Simulation summary

## Ca$_4$NPTe in Cmcm
MACE-MPA-0 (machine-learned potential) results
mean atomic volume: 24.5 A^3/atom